First-principles data

| formula | case | theory | remark | energy of the most strongly bound state found relative to the separated reactants [eV] |
|---|---|---|---|---|
| MgF2(110) | ligand transfer F* + SiHCl(CH3)2 → Cl* + SiHF(CH3)2, which hands Cl to a top Mg atom (originally bonded to 5 F), 1.58 nm² cell | rev-vdW-DF2//r2SCAN+rVV10 | not checked against measurements | -1.06 |